First-principles data

According to transition-state theory on rev-vdW-DF2//r²SCAN+rVV10, the reaction PH2C(CH3)3(g) → PHC(CH3)3* + H* (dissociative adsorption; PHC(CH3)3 goes to the In atom and H to the P atom) at two bonded surface atoms (bare In and bare P) on clean InP(111)A-2×2 (1.80 nm² cell) (remark: r2SCAN+rVV10 missed its lab check on barriers) has a log10 k (s⁻¹) for barrier crossing from the adsorbed state, 400 °C of 5.4, a log10 k (s⁻¹) for barrier crossing from the adsorbed state, 550 °C of 6.7 and a log10 k (s⁻¹) for barrier crossing from the adsorbed state, 700 °C of 7.7.
At the DD-r²SCAN level, a substitutional selenium impurity at the oxygen site in monoclinic ZrO2 (on the O site with 4 Zr neighbours at a mean 2.21 Å, net spin 0 μB at charge +4 and 1 μB at charge +3, in a metastable form at charge +3) (remark: it has rearranged away from the named sites; one charge is never the lowest (negative U); the host also self-traps holes; such barriers missed their lab check, and real ones can be far lower) shows a classical barrier for hole capture at charge state +3 (configuration-coordinate diagram) of 0.13 eV and an Eb (Marcus), hole capture, q = +3 of 0.13 eV.
According to rev-vdW-DF2, an ordered monolayer of the thiol C11H25NS (R-SH → RS* + ½ H2, R = 11-aminoundecyl) on bare Ni(111) (3.85 molecules per nm², 1 per cell) (remark: this kind of calculation missed its lab check; such tilts were far too large) has a tail-group tilt (from surface normal) of 47 °.
At the PBE0-D3(BJ) on r²SCAN+rVV10 geometries level, the reaction Al-N + H2 → Al-H + H-N of one molecule with one Al-N bond in amorphous phase of Al3O3N (mean over 3 typical bonds) (remark: barely checked against measurements; a learned potential made the glass; probably about 0.2 eV too low, to judge by coupled cluster on molecules; the search is unsure in glasses with a metal; at some sites the attacked bond doesn't fully break) shows an energy of the activated complex relative to the free gas and the bare glass of 2.61 eV.
According to LAK on r²SCAN geometries, a Zn atom (bonded to 4 O; 3.26 Å from the defect) at an O vacancy (charge +2; the missing O was bonded to 1 In and 2 Ga; nearest metals Ga at 2.4 Å, In at 2.5 Å, Ga at 2.5 Å, Zn at 2.9 Å and Zn at 3.3 Å) in amorphous In-Ga-Zn oxide (In:Ga:Zn = 1:3:2) (remark: such values missed their lab check; a learned potential made the glass) has a QCC C_Q for Zn-67 of 19.7 MHz.
At the ωB97M-V/SMD//B3LYP-D4 level, the scission of the Si-N bond of SiF3-NHSiF3 (a Si3N4 model cluster) by OH⁻ in aqueous solution (3 further explicit waters, etchant at 1 mol/L, associative path) (remark: this method missed its lab check) shows a Gibbs free energy of the reactant complex relative to the separated reactants at 25 °C of -37.0 kJ mol⁻¹, a ΔG‡(TS1) relative to separated reactants (Si–O formation + 2 H transfers, 25 °C) of 3.1 kJ mol⁻¹, a Gibbs free energy of the first intermediate (adduct) relative to the separated reactants at 25 °C of -103.6 kJ mol⁻¹, a free energy of intermediate 2 (an adduct) with respect to the isolated reactants at 25 °C of -67.5 kJ mol⁻¹, a G(TS3) − G(separated reactants) at 25 °C for Si–N bond breaking with 2 H transfers of -18.9 kJ mol⁻¹ and a Gibbs free energy change from the separated reactants to the product complex at 25 °C of -117.4 kJ mol⁻¹.
At the HSE06 ΔSCF level, an As atom (bonded to 1 As at 2.47 Å, 1 Ga at 2.51 Å and 2 In at 2.65 to 2.68 Å; bonded to the added As; 6.8 Å into the In0.5Ga0.5As from the interface) at As on Ga's site with added H (charge +1; 8.8 Å into the In0.5Ga0.5As from the interface) in a stack of Al2O3 on As-terminated In0.5Ga0.5As(001) (remark: atoms' shifts narrowly missed their lab check; one small model of the interface; the alloy is an ordered stand-in) shows an As 3d chemical shift relative to the same atom in the absence of the defect of 0.64 eV.
According to rev-vdW-DF2//r²SCAN+rVV10, the reaction Ge-H* + SiH2Cl2 → Ge-Cl* + SiH3Cl (ligand's swap with surface hydrogen) on Ge(100)-2×1 with both atoms of every dimer capped by a single H (1.28 nm² cell) (remark: not checked against measurements) has an E_ads of the unreacted molecule (negative = bound) of -0.26 eV, a reaction energy with both reactants and products at infinite separation of 0.09 eV, a ΔE_rxn from the separated reactants to the adsorbed products, prior to desorption of -0.17 eV and a ΔE_des of the gaseous product of 0.26 eV.
According to rev-vdW-DF2//r²SCAN+rVV10, the removal of one surface atom as SiI4(g) on H-capped 4H-SiC(0001) with 9.2 H per nm² swapped for I (one H on every top Si before exchange) (0.98 nm² cell) (remark: not checked against measurements; a rebuilt layer, which a real surface needn't reach; an upper bound; on the hexagonally stacked one of this polytype's two terraces) has a ΔE_rem (minimum over sites found, any ligands supplied by the surface) of 1.30 eV.
According to DD-PBE0 on HSE06 geometries, the complex formed by a substitutional fluorine impurity at the oxygen site and an oxygen antisite on the nitrogen site in Si2N2O (space group Cmc21, #36) (charge +1, spin 1/2, about C1 symmetry, nucleus: F with 1 Si at 1.66 Å, part of the defect, 2.15 Å from the atom with the most spin) (remark: this charge is never the stable one) has an isotropic part of the fluorine-19 hyperfine coupling of 984 MHz, a ¹⁹F axial hyperfine parameter (A∥ − a_iso)/2 of 141 MHz and a net unpaired spin inside the atomic Voronoi polyhedron of 0.122 electrons.
At the r²SCAN level, Rh(Pt) Σ11 (113)/[1-10] symmetric tilt grain boundary, fcc Rh host with Pt at the boundary (one solute atom per 0.84 nm²) (remark: this method missed its lab check) shows a solute segregation energy to the lowest-energy site from a substitutional site in bulk Rh (negative if bound) of -0.11 eV.
At the r²SCAN+rVV10 on r²SCAN geometries level, the recoil ejection of HfF from the surface of amorphous HfO2 slab, bare before O was replaced by 2 F at 7.5 per nm² (kick along the outward normal to the group HfF as a whole, which has 1 Hf-O and 5 Hf-F bonds to the surface and whose Hf lies 2.21 Å below the highest atom, 1.19 nm² cell at 0 K) (remark: not checked against measurements; a learned potential made the glass) shows an energy cost of removing a neutral HfF group with both fragment and surface held rigid of 22.18 eV.
At the HSE06 level, a substitutional iridium impurity at the cadmium site in wurtzite CdS (space group P63mc, #186) shows a maximum stable charge state of 2 e and a lowest stable charge state of 0.00 e.
According to r²SCAN, a substitutional iron impurity at the nitrogen site in TiAlN2 (space group I41/amd, #141) (an ordered alloy) (remark: not checked against measurements) has a defect formation energy of dissolved Fe, chemical potentials set by bulk Fe and N2 of 8.75 eV.
According to HSE06, monoclinic (P21/c) Hf0.5Zr0.5O2 with C on 1.56% of the anion sites and compensating vacancies on 1.56% of the O sites (stress-free, one quasi-random Hf16Zr16CO62 cell) (remark: not checked against measurements) has an average high-frequency dielectric constant ε∞ of 4.49.
According to optB86b-vdW, a bilayer of PtSSe (Se-Pt-S from the bottom) on H-MoTe2 in AbA BaC stacking (sites lettered from the bottom, anions in capitals, strained to a common lattice) (remark: not checked against measurements) has an electrostatic potential offset between vacuum plateaus (top minus bottom) of -851.9 mV, an interlayer shear mode (SM) frequency for rigid layers of 15.8 1/cm and an interlayer breathing mode frequency in the rigid-layer approximation of 26.5 1/cm.
At the r²SCAN + T-matrix and Boltzmann transport level, phosphorus in an interstitial position in beta-Ga2O3 (space group C2/m, #12) (charge +5, no free-carrier scattering, 1e20 defects/cm³) (remark: this method missed its lab check on dopants that give free carriers; the defect's scattering is probably a little low; rough, as a distortion around the defect is nearly unstable) shows an average rate of phonon scattering by defects at 1.5 THz of 99 ns⁻¹, an average rate of phonon scattering by defects at 2 THz of 180 ns⁻¹, an average rate of phonon scattering by defects at 3 THz of 360 ns⁻¹, an average rate of phonon scattering by defects at 4 THz of 260 ns⁻¹ and an average rate of phonon scattering by defects at 6 THz of 250 ns⁻¹.
According to GGA-PBEsol, an ordered alloy formed by replacing 1 out of every 8 Ga atoms with Sc in GaN (space group P63mc, #186) (wurtzite structure, neutral Ga7ScN8 cell of symmetry P3m1, in tension along [0001], other stresses relaxed) (remark: not checked against measurements; earlier instabilities weren't tested) has an ideal tensile strength (first maximum of the true stress) of 29.6 GPa, an engineering tensile strain at peak stress of 13.8 % and an ideal tensile strength change (σ_alloy − σ_host)/σ_host of -11.8 %.
According to HSE06, La_Al defect near the interface between amorphous Al2O3 and the amorphous InGa3Zn2O8 beneath it (0.4 Å into the amorphous InGa3Zn2O8 from interface 1, at a site bonded to 5 O) (remark: one site in one model) has a total spin magnetization in charge state 0 of 0.00 μB, a shortest bond length of the La atom, to O, charge state 0 of 2.258 Å and an IAO charge on the lanthanum atom (q = 0) of 1.12 e.
At the LAK with a full core hole on r²SCAN geometries level, an O atom (neighbours Zn at 1.83 Å (which has 3 O), Zn at 1.97 Å (5 O), In at 2.04 Å (4 O); 2.59 Å from the defect) at an O vacancy (charge +2; the missing O was bonded to 1 In and 3 Zn; nearest metals Zn at 1.9 Å, Zn at 2.3 Å, Zn at 2.4 Å, In at 2.5 Å and In at 3.3 Å) in amorphous In-Zn oxide (In:Zn = 2:1) (1 eV broadening, energy scale calibrated to ZnO's measured peak) (remark: not checked against measurements; a learned potential made the glass) shows an O K-edge σ_abs at peak 1 of 4 of 0.84 Mb, a maximum cross-section σ_max of O K-edge absorption peak 2 of 4 of 0.98 Mb, an O K-edge absorption cross section at the 3rd of 4 peaks of 0.49 Mb and an O K-edge XAS peak cross-section (peak 4 of 4) of 0.36 Mb.
According to LAK on r²SCAN geometries, an O atom (bonded to 3 Zn; 2.77 Å from the defect) at an O vacancy holding one H (charge -1; as H on metal; the missing O was bonded to 1 Ga and 3 Zn; nearest metals Zn at 1.5 Å, Ga at 1.7 Å, Zn at 2.0 Å, Zn at 2.3 Å and Ga at 3.5 Å) in In-Ga-Zn oxide (amorphous, 1:3:6 metal atomic ratio) (remark: such values missed their lab check; a learned potential made the glass; metals trap two of the electrons, and in HSE06 such forms are almost never as stable as charge +1) has a ¹⁷O QCC (C_Q) of 4.24 MHz.
At the r²SCAN+rVV10 level, one HF molecule in amorphous GeSe2 (at one cell's lowest site, centred 3.08 Å from the nearest atom of the undisturbed glass, closest contact H to Se 2.29 Å, at rest) (remark: a learned potential made the glass) shows a total Bader charge of the molecule of -0.09 e, a separation of the bonded atoms in the molecule of 0.954 Å, a Δr_max of the host atoms of 0.11 Å and a strain energy stored in the glass of 0.03 eV.
At the harmonic transition-state theory on RPBE//rev-vdW-DF2 level, SiH3Cl* → SiH3* + Cl* on Si-terminated NbSi2(10-12) with 13.7 Si/nm² preadsorbed (1.53 nm² cell) (remark: the surface itself rearranges; the layer has a lower arrangement that the search missed) shows a log10 of the reverse rate constant in s⁻¹ at 300 °C, per site at unit coverages of -2.2.
According to PBEsol on HSE06 geometries, F on O's site next to interstitial H in MgO (space group Fm-3m) (charge +1, spin 1/2, about C3v symmetry, nucleus: H with 4 Mg at 1.89 to 2.00 Å, 3 O at 1.92 to 1.93 Å and 1 F at 1.98 Å, part of the defect and with the most spin) (remark: this charge is never the stable one) has an A_iso(¹H) of 981 MHz, an electron–nuclear dipolar coupling A_dip of ¹H (A∥ = A_iso + 2A_dip) of 0.30 MHz and a net unpaired spin inside the atomic Voronoi polyhedron of 0.458 electrons.
At the r²SCAN+rVV10 level, a surface Pt atom (bonded to 9 Pt, and to Br of the adsorbate; level with the adsorbate-free surface's top heavy atom; one of 3 alike) beside reacted HBr (split into Br (on Pt) and H (on Pt)) on Pt(111) (clean surface) (coverage 0.94 per nm²) (remark: other products may be lower) shows a lower end of the Pt–Pt bond-length range of 2.68 Å, a Pt-Pt bond length (max) of 2.99 Å and a Pt(surface)-Br(adsorbate) bond distance of 2.57 Å.
At the r²SCAN-D4/SMD//B3LYP-D4 level, the aqueous cleavage of the Ti-N bond of Ti(NH2)3-NHTi(NH2)3 (a cluster model of a nitrogen-rich nitride of Ti) by HO2⁻ (keeping its O-O bond) (3 further explicit waters, etchant at 1 mol/L, a path on which the metal first binds the new group) (remark: this method missed its lab check; in ωB97M-V/SMD it lies below a neighboring minimum, so is no barrier from that side; includes the metal's uptake of water; the metal may hold too few waters; forms with a further bridge, which can be much lower, were left out) shows a relative Gibbs energy of TS2 (hydrogen transfer, 25 °C, separated reactants as zero) of -318.5 kJ mol⁻¹.
At the r²SCAN+rVV10 level, the reaction Si-O + H2S → Si-SH + H-O of one molecule with one Si-O bond in amorphous phase of HfSiO4 (at one 1.66 Å bond picked as typical, with the attacked Si bonded to 4 O, and the leaving O to 1 Si and 2 Hf at angles of 100° and 101° to the bond) (remark: not checked against measurements; a learned potential made the glass; the search is unsure in glasses with a metal) shows a pre-reaction complex (PRC) formation energy from the free gas molecule and the empty glass host of 0.04 eV.
At the r²SCAN+rVV10 level, the etch step (*O)2SiF2 + HF(g) + H2O(g) → (*O)SiF3 + *OH + H2O(g) (HF breaking the Si-O back bond, with H2O as the proton's relay; once the site has reacted with 1 HF) on non-crystalline SiO2 bearing 4.1 fluorine atoms per nm² (at the Si that starts bonded to F at 1.56, F at 1.57, O at 1.60 and O at 1.60 Å, whose 1.60 Å bond breaks, 1.45 nm² cell) (remark: one patch of a glass that a learned potential made; one site of one small amorphous model; the saddle covers only a later part of the step; the surface is metastable, as it has a lower form) shows a ZPE correction to the activation energy from the adsorbed state of 0.02 eV and a vibrational zero-point correction to the saddle-point energy relative to the infinitely separated reactants of 0.20 eV.
At the r²SCAN ΔSCF level, the O atom (of those within 4 Å) whose 1s level changes most at an O vacancy (charge +2) in amorphous In-Ga-Zn oxide (In:Ga:Zn = 4:2:3) (remark: not checked against measurements; a learned potential made the glass; without the cell's charged background, about 0.2 eV higher per unit of positive charge; some sites aren't minima in HSE06; some sites include a lasting rearrangement of the glass) shows an O 1s core-level shift (CLS) averaged over 24 sites and referenced to the mean O binding energy in the defect-free film of 0.43 eV, a shift in O 1s core-electron binding energy (ΔCEBE) from the O average of the film without defects, minimum of 24 sites of -0.97 eV, a maximum ΔEB(O 1s) over 24 sites, referenced to the mean for O in the defect-free film of 1.48 eV, an O 1s core-level shift (CLS) averaged over the 5 sites with 2 In, 1 Ga and 1 Zn as bonded neighbours, referenced to the mean O binding energy in the defect-free film of 0.67 eV and an average O 1s binding energy shift of the 3 O atoms coordinated by 3 In, with respect to the O average in the defect-free film of -0.03 eV.
At the GGA-PBEsol level, diffusion of the substitutional Si–Ni-vacancy pair along the Σ3 (111)[1-10] STGB of CsCl-type NiAl (remark: not checked against measurements; the defect's lowest form includes an antisite, and might come apart) shows a segregation energy of the defect from the NiAl lattice interior (negative = trapped at the boundary) of -1.26 eV.
According to PBEsol ΔSCF on HSE06 geometries, an O atom (bonded to 2 Si at 1.65 to 1.66 Å with an angle of 145°; 1.7 Å from the defect's centre; 0.1 Å into the Si from the Si/SiO2 interface at the channel's upper face) at a Si dangling bond (backed by two Si and one O) (charge 0; spin moment 1 μB; 0.6 Å into the Si from the Si/SiO2 interface at the channel's upper face) in a stack of film of HfO2 on SiO2-covered Si(001) (remark: atoms' shifts narrowly missed their lab check; one small model of the interface) has an initial-state term of ΔEB(O 1s) relative to the same atom in the defect-free model of 0.02 eV and an O 1s chemical shift due to final-state effects, relative to the same atom in the defect-free system of -0.14 eV.
At the B2GP-PLYP-D3(BJ)//ωB97X-D3(BJ) level, gaseous MnEt(CO)5 (name: pentacarbonyl(ethyl)manganese) (remark: not checked against measurements) shows an EA (adiabatic) of 0.78 eV and a vertical detachment energy of the anion of 2.21 eV.